We ran r²SCAN on a Zn atom (bonded to 4 O; 3.99 Å from the defect) at an O vacancy (charge 0; the missing O was bonded to 1 In, 1 Ga and 2 Zn; nearest metals Zn at 1.6 Å, Zn at 1.7 Å, In at 2.1 Å, Ga at 2.9 Å and Ga at 3.7 Å) in amorphous indium gallium zinc oxide with an atomic ratio of In:Ga:Zn = 1:1:2 (remark: such values missed their lab check; a learned potential made the glass; includes a lasting rearrangement of the glass) and found that its ⁶⁷Zn quadrupole coupling constant (C_Q) is -32.7 MHz and its asymmetry parameter η of the electric field gradient tensor is 0.67. When a Zn atom (bonded to 4 O; 3.42 Å from the defect) at an O vacancy (charge 0; the missing O was bonded to 2 In, 1 Ga and 1 Zn; nearest metals Ga at 1.7 Å, In at 2.1 Å, In at 2.4 Å, Zn at 2.7 Å and Zn at 2.9 Å) in amorphous indium gallium zinc oxide with an atomic ratio of In:Ga:Zn = 2:1:3 is calculated with HSE06 on r2SCAN geometries (remark: such values missed their lab check; a learned potential made the glass; it may ionize in a larger cell), the ⁶⁷Zn quadrupole coupling constant (C_Q) is -13.0 MHz. We ran HSE06 on r2SCAN geometries on a Zn atom (bonded to 4 O; 2.50 Å from the defect) at interstitial H (charge +1; as a hydroxyl; nearest metals Zn at 2.4 Å, Zn at 2.5 Å, Zn at 2.6 Å, In at 2.7 Å and Zn at 2.9 Å) in amorphous InGaZnO4 (remark: such values missed their lab check; a learned potential made the glass; includes a lasting rearrangement of the glass) and found that its ⁶⁷Zn quadrupole coupling constant (C_Q) is -19.4 MHz. We ran r²SCAN on a Zn atom (bonded to 5 O at 2.01 to 2.15 Å) in a-In-Zn-O (cation ratio In:Zn = 1:5) (defect-free, melt-quenched sample 2) (remark: such values missed their lab check; a learned potential made the glass) and found that its ⁶⁷Zn quadrupole coupling constant (C_Q) is 16.2 MHz and its asymmetry parameter η of the electric field gradient tensor is 0.84. When a Zn atom (bonded to 5 O; to 4 O without the defect; 3.43 Å from the defect) at an O vacancy holding one H (charge +1; as H on metal; the missing O was bonded to 1 In, 1 Ga and 2 Zn; nearest metals Ga at 1.7 Å, In at 2.2 Å, Zn at 2.9 Å, Zn at 3.0 Å and Zn at 3.0 Å) in amorphous In-Ga-Zn oxide (In:Ga:Zn = 3:1:2) is calculated with HSE06 on r2SCAN geometries (remark: such values missed their lab check; a learned potential made the glass; includes a lasting rearrangement of the glass), the ⁶⁷Zn quadrupole coupling constant (C_Q) is -23.6 MHz. When a Zn atom (bonded to 5 O; to 4 O without the defect; 2.28 Å from the defect) at interstitial H (charge +1; as a hydroxyl; nearest metals Zn at 2.3 Å, In at 2.4 Å, In at 2.5 Å, Zn at 2.6 Å and In at 3.0 Å) in amorphous indium gallium zinc oxide with an atomic ratio of In:Ga:Zn = 5:1:6 is calculated with LAK on r2SCAN geometries (remark: such values missed their lab check; a learned potential made the glass), the ⁶⁷Zn quadrupole coupling constant (C_Q) is 22.0 MHz. When a Zn atom (bonded to 4 O; 3.93 Å from the defect) at an O vacancy holding two H (charge +2; as one H on metal and a hydroxyl; the missing O was bonded to 4 In; nearest metals In at 1.9 Å, In at 2.2 Å, In at 2.3 Å, In at 2.3 Å and Zn at 3.5 Å) in a-In-Zn-O (cation ratio In:Zn = 1:1) is calculated with HSE06 on r2SCAN geometries (remark: such values missed their lab check; a learned potential made the glass), the ⁶⁷Zn quadrupole coupling constant (C_Q) is 22.0 MHz. We ran HSE06 on r2SCAN geometries on a Zn atom (bonded to 3 O; to 4 O without the defect; 2.79 Å from the defect) at an O vacancy holding two H (charge 0; as two H on metals; the missing O was bonded to 4 Zn; nearest metals Zn at 1.7 Å, Zn at 1.8 Å, Zn at 2.8 Å, Zn at 2.9 Å and Zn at 3.7 Å) in a-Ga-Zn-O (cation ratio Ga:Zn = 1:5) (remark: such values missed their lab check; a learned potential made the glass) and found that its ⁶⁷Zn quadrupole coupling constant (C_Q) is 57.0 MHz. When a Zn atom (bonded to 4 O at 1.90 to 2.06 Å) in amorphous indium gallium zinc oxide with an atomic ratio of In:Ga:Zn = 1:3:2 (defect-free, melt-quenched sample 5) is calculated with HSE06 on r2SCAN geometries (remark: such values missed their lab check; a learned potential made the glass), the ⁶⁷Zn quadrupole coupling constant (C_Q) is -25.4 MHz. We ran r²SCAN on a Zn atom (bonded to 3 O and 1 H; to 4 O without the defect; 1.71 Å from the defect) at an O vacancy holding one H (charge +1; as H on metal; the missing O was bonded to 1 In, 1 Ga and 2 Zn; nearest metals Zn at 2.0 Å, Zn at 2.0 Å, Ga at 2.2 Å, In at 2.9 Å and Zn at 3.1 Å) in amorphous indium gallium zinc oxide with an atomic ratio of In:Ga:Zn = 2:1:2 (remark: such values missed their lab check; a learned potential made the glass; includes a lasting rearrangement of the glass) and found that its ⁶⁷Zn quadrupole coupling constant (C_Q) is -10.5 MHz and its asymmetry parameter η of the electric field gradient tensor is 0.48. When a Zn atom (bonded to 4 O; 3.20 Å from the defect) at an O vacancy (charge +2; the missing O was bonded to 2 In, 1 Ga and 1 Zn; nearest metals In at 1.9 Å, Zn at 2.0 Å, Ga at 2.4 Å, In at 2.6 Å and Zn at 3.2 Å) in amorphous indium gallium zinc oxide with an atomic ratio of In:Ga:Zn = 1:1:4 is calculated with HSE06 on r2SCAN geometries (remark: such values missed their lab check; a learned potential made the glass), the ⁶⁷Zn quadrupole coupling constant (C_Q) is 31.5 MHz. We ran LAK on r2SCAN geometries on a Zn atom (bonded to 5 O; 3.57 Å from the defect) at interstitial H (charge +1; as a hydroxyl; nearest metals Zn at 2.3 Å, Zn at 2.4 Å, Ga at 2.5 Å, Zn at 2.5 Å and Zn at 2.6 Å) in a-Ga-Zn-O (cation ratio Ga:Zn = 1:2) (remark: such values missed their lab check; a learned potential made the glass; the sign means little, as η is near 1) and found that its ⁶⁷Zn quadrupole coupling constant (C_Q) is 12.0 MHz. We ran r²SCAN on a Zn atom (neighbours O at 1.90, 1.93, 2.10 and 2.19 Å; nearest metal Zn at 2.66 Å; 3.9 Å from the defect) at interstitial H (charge +1; as a hydroxyl; nearest metals Zn at 2.5 Å, In at 2.5 Å, Zn at 2.8 Å, In at 2.8 Å and Zn at 2.8 Å) in amorphous indium gallium zinc oxide with an atomic ratio of In:Ga:Zn = 1:3:6 (remark: such values missed their lab check; a learned potential made the glass) and found that its ⁶⁷Zn quadrupole coupling constant (C_Q) is -32.6 MHz and its asymmetry parameter η of the electric field gradient tensor is 0.44. We ran LAK on r2SCAN geometries on a Zn atom (bonded to 4 O; to 5 O without the defect; 3.64 Å from the defect) at interstitial H (charge -1; as a hydroxyl; nearest metals Zn at 2.3 Å, Zn at 2.4 Å, In at 2.7 Å, Zn at 2.7 Å and Zn at 2.8 Å) in a-In-Zn-O (cation ratio In:Zn = 1:3) (remark: such values missed their lab check; a learned potential made the glass; it may ionize in a larger cell; metals trap two of the electrons, and in HSE06 such forms are almost never as stable as charge +1) and found that its ⁶⁷Zn quadrupole coupling constant (C_Q) is -21.1 MHz. When a Zn atom (bonded to 4 O; 3.83 Å from the defect) at interstitial H (charge -1; as a hydroxyl; nearest metals In at 2.6 Å, In at 2.7 Å, Zn at 2.8 Å, Ga at 2.8 Å and Zn at 3.2 Å) in amorphous indium gallium zinc oxide with an atomic ratio of In:Ga:Zn = 2:1:1 is calculated with r²SCAN (remark: such values missed their lab check; a learned potential made the glass; it may ionize in a larger cell; metals trap two of the electrons, and in HSE06 such forms are almost never as stable as charge +1), the ⁶⁷Zn quadrupole coupling constant (C_Q) is 24.2 MHz and the asymmetry parameter η of the electric field gradient tensor is 0.28. When a Zn atom (bonded to 5 O; 3.81 Å from the defect) at interstitial H (charge -1; as a hydroxyl; nearest metals In at 2.3 Å, In at 2.5 Å, Zn at 2.5 Å, In at 2.6 Å and In at 2.8 Å) in amorphous indium gallium zinc oxide with an atomic ratio of In:Ga:Zn = 4:2:3 is calculated with HSE06 on r2SCAN geometries (remark: such values missed their lab check; a learned potential made the glass; metals trap two of the electrons, and in HSE06 such forms are almost never as stable as charge +1), the ⁶⁷Zn quadrupole coupling constant (C_Q) is -16.0 MHz.